DFT results

gas-phase ion-pair formation e⁻ + Ru(EtCp)2 → Ru(EtCp)⁺ + EtCp⁻ + e⁻ by B2GP-PLYP-D3(BJ)//ωB97X-D3(BJ) (remark: not checked against measurements) => thermodynamic threshold (T = 0 K) 9.97 eV
gaseous Co(O2CH)⁻, quartet, rearranged, anion of: (formato)cobalt by ωB97X-D3(BJ) => shortest cobalt–oxygen distance 2.007 Å
gas-phase reaction Zn(C2H5)F → Zn(C2H5) + F by a collision-limit estimate on PBE0-D3(BJ) with Lindemann falloff (remark: not checked against measurements) => common logarithm of an upper bound to k in s⁻¹ at 300 °C, N₂ bath gas at 100 Pa -29.8
neutral complex [CoF₂(OH)(H₂O)₃] in water, octahedral structure, 2S + 1 = 1 by B3LYP-D4/C-PCM with no outer waters (remark: a closed shell was kept, though an open one is lower) => harmonic wavenumber of the highest-frequency mode 3798 cm-1
H₃O⁺-assisted Si–O bond scission of Si(OH)F₂-OH by aqueous HF, with 3 extra water molecules treated explicitly, 1 mol L⁻¹ preassembled etchant, via an associative pathway by PBE0-D3(BJ)/SMD//B3LYP-D4 (remark: this method missed its lab check) => overall free-energy barrier ΔG‡ (25 °C, largest climb from the reactants or any earlier minimum) 49.9 kJ mol⁻¹, per-bond log10 TST rate (rate in s⁻¹) for 1 M preassociated etchant at T = 25 °C 4.0
ZrCp(NMe2)3 adsorbed on bare Cu2O(111), non-dissociative adsorption, θ = 0.81 nm⁻² by r2SCAN+rVV10 (remark: not checked against measurements; partly dissociated, with a bond stretched by over 18%; distant slab atoms move, so it may depend on the cell's size; the surface is metastable, as it has a lower form) => ΔE_ads (negative means binding) -3.20 eV
SiBr₃Cl(a) → SiBr₃(a) + Cl(a) step on the C49-TiSi₂(021) slab terminated by Si (bulk cell with a < c < b) by rev-vdW-DF2 => transition-state Cl–Si bond length for the bond being broken 2.31 Å, magnitude of the imaginary vibrational wavenumber at the saddle point, slab kept rigid 71 cm-1, total net Bader charge of the adsorbed species in the TS geometry -0.41 e, zero-point energy contribution to the forward activation barrier -0.03 eV
gaseous RuMe(CO), name: carbonyl(methyl)ruthenium by binary-encounter-Bethe (BEB) theory on Hartree-Fock orbitals with an ωB97M-V threshold (remark: not checked against measurements; Hartree-Fock's electronic state may differ from DFT's) => peak total electron-impact ionisation cross-section 12.0 Å², energy of the electron-impact ionisation cross-section maximum 78 eV